According to r²SCAN, the (111) facet of bcc In (6.6 Å thick layer) (remark: doubtful) has a density of states within about 0.2 eV of the Fermi level of 0.527 states/eV per atom.
At the rev-vdW-DF2 level, Ga substituting for Al in B20 PtAl (space group P213) (12.5% Ga) shows a density of states within about 0.4 eV of the Fermi level of 0.180 states/eV per atom.
At the PBE+D3(BJ) level, an ultrathin sheet of NaSbSeTe (space group Pmn21, No. 31) (layer number N = 1) shows an ionization potential of 4.7 eV.
At the DFT-LDA level, a neutral As-on-B antisite (AsB) in In2BP2As (space group I-4m2, No. 119) (30-atom supercell, elemental reference states) (remark: doubtful: it includes the strain energy of another functional's geometry) shows a formation energy of -1.5 eV.
According to HSE03, an ultrathin sheet of Nb2STeSe2 (remark: doubtful: this k-mesh is coarse for a metal) has a work function of 5.5 eV.
According to GGA-PBEsol, a neutral vacancy on the Ti sublattice (VTi) (next to 6 N) in Zr2Ti2CN3 (space group R3m, No. 160) (32-atom supercell, elemental reference states) has a formation energy of 4.1 eV.
At the GGA-PBEsol level, the (100) facet of SrCa2F6 (space group I4/mmm, No. 139) (7.8 Å thick layer) shows a computed smallest direct gap of 5.734 eV.
According to GGA-PBE, the (11-20) facet of TaNbC2 (space group R-3m, No. 166) (9.5 Å thick layer) has a density of states within about 0.2 eV of the Fermi level of 0.385 states/eV per atom.
According to HSE06@PBE, the (010) facet of InGa2P3 (space group Imm2, No. 44) (5.9 Å thick layer) has an ionization potential of 5.8 eV.
According to r2SCAN+D3(BJ), an ultrathin sheet of In2SeS (space group R3m, No. 160) (4 layers thick) (remark: doubtful) has an electron affinity of 4.5 eV.
At the DFT-LDA level, the (10-11) facet of In4Te3 (space group R-3m, No. 166) (7.4 Å thick layer) (remark: doubtful) shows a density of states within about 0.2 eV of the Fermi level of 0.284 states/eV per atom.
At the DFT-LDA level, a B substitutional on Si (BSi) in WSiC2 (space group R3m, No. 160) (1/7 substitution) shows a density of states within about 0.4 eV of the Fermi level of 0.358 states/eV per atom.
At the LAK level, a neutral Sn vacancy in Hf2CSn MAX phase (space group P63/mmc) (32-atom cell, from the pure elements) (remark: doubtful: it includes the strain energy of another functional's geometry) shows a formation energy of 1.7 eV.
At the r2SCAN+rVV10 level, an ultrathin sheet of O1-CoO2 (3 layers thick) shows a magnetic moment of 0.3 μB/atom.
At the GGA-PBEsol level, a neutral Ge vacancy in Si3Ge3N8 (space group R3) (28-atom cell, from the pure elements) shows a formation energy of 8.5 eV.
According to PBE+D3(BJ), the (11-20) facet of Cd2AsCl (space group R3m, No. 160) (8.8 Å thick layer) has a computed band gap of 0.9 eV.